Calculated properties

At the BEEF-vdW level, the (11-20) surface of HfZrCN (P3m1) (4.8 Å film) shows a density of states N(E) averaged over approximately EF ± 0.2 eV of 0.556 states/eV per atom.

According to PBEsol, a (11-20)-oriented surface of Sc2BiSe (R3m) (7.8 Å slab) has a vacuum work function of 3.8 eV.

At the optB88-vdW level, titanium replacing magnesium (site 2 of 2) in beta-MgMoO4 (C2/m) (1-in-4 replacement) (remark: doubtful: it includes the strain energy of another functional's geometry) shows a substitution energy E_sub of 0.4 eV.

At the HSE06 level, Ir2PdZn4 (I4/mmm) shows a density of states N(E) averaged over approximately EF ± 0.4 eV of 0.160 states/eV per atom.

At the HSE06 level, neutral interstitial tellurium in ordered Cd0.25Hg0.25Zn0.5Te (Amm2) (32-atom supercell, referenced to the pure elements) (remark: doubtful: it includes the strain energy of another functional's geometry) shows a formation energy of 2.2 eV.

At the r²SCAN+SOC level, Ca3LaSn12 (P4/mmm) shows a density of states N(E) averaged over approximately EF ± 0.4 eV of 0.431 states/eV per atom.

At the r²SCAN level, BaAgSn (P4/nmm) shows a unit-cell parameter a of 4.948 Å, a unit-cell edge length c of 7.786 Å, a volumetric mass density of 6.341 g/cm³, a nearest-neighbor distance averaged over all atoms of 3.089 Å and a minimum distance between any two atoms of 2.893 Å.

According to SevenNet-l3i5 (machine-learned potential), TiPdIn (P-62m) has a c44 of 26.37 GPa, an isotropic Poisson ratio (VRH) of 0.424, a vL (polycrystal) of 4.213 km s⁻¹, a vt (polycrystal) of 1.532 km s⁻¹ and a ΘD (elastic) of 198.3 K.

According to PBEsol, a neutral palladium antisite on the antimony site in Pd2SbTe3 (P-3) (36 atoms/cell) has a density of states N(E) averaged over approximately EF ± 0.4 eV of 0.435 states/eV per atom.

At the r²SCAN level, Rb substituting for Ba in Ba2LaRuO6 (P-1) (1 in 6) (remark: not the ground state) shows a total magnetic moment per cell of 8 Bohr magnetons.

At the PBEsol level, a (100)-oriented surface of SrZn2InGa (I4mm) (8.8 Å slab) shows a calculated band gap of 0.0 eV.

At the r²SCAN level, a (110)-oriented surface of Hf2MnRh (P4/mmm) (11.2 Å slab) (remark: doubtful) shows a vacuum work function of 4.2 eV.

According to HSE06, a neutral gold antisite on the yttrium site in LaYAuZn (P4mm) (32-atom supercell, referenced to the pure elements) (remark: doubtful: it includes the strain energy of another functional's geometry) has a formation energy of 0.8 eV.

At the rSCAN level, SrPbAl2O6 (Fm-3m) shows an average volume per atom of 11 A^3/atom.

According to r²SCAN, a (010)-oriented surface of Pb3S2Se (P21/m) (8.4 Å slab) has a surface energy γ of 0.3 J/m2.

At the MACE-MPA-0 (machine-learned potential) level, ordered Sn0.25Si0.25Ge0.5Se2 (C2) shows a vt (polycrystal) of 1.550 km s⁻¹ and a ΘD (elastic) of 165.6 K.

At the PBEsol level, the (010) surface of GaAlAsSb (Pmm2) (14.6 Å film) shows an electron affinity of 4.3 eV.

According to r²SCAN, a (110)-oriented surface of CoPt (P4/nmm) (7.6 Å slab) has a surface energy γ of 2.2 J/m2.

According to r²SCAN, Sc3Hf2ZrIr6 (Cmmm) has an average volume per atom of 17 A^3/atom.

At the PET-OMat-S (machine-learned potential) level, neutral interstitial germanium in ordered Ge3.5Si1.5C2 (Cm) (42-atom supercell, referenced to the pure elements) shows a formation energy of 1.9 eV.

At the r²SCAN level, Ge substituting for Al (site 2 of 2) in Al2B3As3Sb2 (C2) (1 in 10) shows a substitution energy E_sub of 1.5 eV.

According to HSE12s, a (010)-oriented surface of ordered NbNiGe0.5Si0.5 (Pmc21) (14.2 Å slab) has a vacuum work function of 4.1 eV.

At the HSE06 level, BaCa2Mg2In2 (R-3m) shows a calculated band gap of 0.0 eV.

At the BEEF-vdW level, bismuth replacing niobium in Sc3NbO (R-3m) (1-in-7 replacement) shows a density of states N(E) averaged over approximately EF ± 0.4 eV of 0.901 states/eV per atom.

According to PBEsol, TiCoRhAl (I-4m2) has a vL (polycrystal) of 6.217 km s⁻¹, a vt (polycrystal) of 3.074 km s⁻¹ and a ΘD (elastic) of 437.0 K.

At the HSE06 level, SiCO4 (P1) shows an average volume per atom of 12 A^3/atom.

According to HSE06, the (010) surface of In5P4Sb (Cm) (8.5 Å film) has a calculated band gap of 1.8 eV.

At the r²SCAN level, the (110) surface of HfRhPdSn (F-43m) (4.6 Å film) shows a surface energy γ of 1.3 J/m2.

At the CAM-B3LYP level, Zn substituting for Al in SrAl2S4 (Cccm) (1 in 12) shows a calculated widest gap in the density of states around EF of 4.636 eV, a total magnetic moment per cell of 1 Bohr magnetons and a largest local spin magnetic moment μ_spin of 0.296 Bohr magnetons.

At the PBEsol level, a (110)-oriented surface of Ru4FeGa5 (P4/mmm) (6.3 Å slab) shows a nearest-neighbor distance averaged over all atoms of 2.519 Å, a separation of the film's two opposite outermost atomic planes of 4.468 Å and a minimum distance between any two atoms of 2.418 Å.

According to optB88-vdW, a neutral zirconium antisite on the hafnium site (site 3 of 3) in Hf5ZrRu6 (Cmmm) (36 atoms/cell) has a density of states N(E) averaged over approximately EF ± 0.4 eV of 0.315 states/eV per atom.

At the PET-OMAD-S (machine-learned potential) level, a (001)-oriented surface of TiWSi (Pnma) (8.0 Å slab) shows a surface energy γ of 2.7 J/m2.